Simulation summary

amorphous indium gallium zinc oxide with an atomic ratio of In:Ga:Zn = 10:1:1, O atom (bonded to 2 In and 1 Ga; to 2 In, 1 Ga and 1 Zn without the defect; 3.08 Å from the defect) at an O vacancy with one H 2.6 Å away (charge -1; as H on metal; the missing O was bonded to 3 In; the metals nearest to the vacant site are In at 1.9 Å, In at 2.2 Å, In at 2.3 Å, In at 2.9 Å and Zn at 3.2 Å); r²SCAN (remark: such values missed their lab check; a learned potential made the glass; it may ionize in a larger cell; metals trap two of the electrons, and in HSE06 such forms are almost never as stable as charge +1); quadrupole coupling C_Q of ¹⁷O 4.14 MHz; field-gradient asymmetry η 0.82
amorphous GaZnO_x (Ga/Zn = 5/1), O atom (bonded to 3 Ga; 3.07 Å from the defect) at an O vacancy holding one H (charge +1; as H on metal; the missing O was bonded to 3 Ga; nearest metals Ga at 1.9 Å, Ga at 2.0 Å, Ga at 2.1 Å, Ga at 3.0 Å and Ga at 3.5 Å); LAK on r2SCAN geometries (remark: such values missed their lab check; a learned potential made the glass); quadrupole coupling C_Q of ¹⁷O 2.16 MHz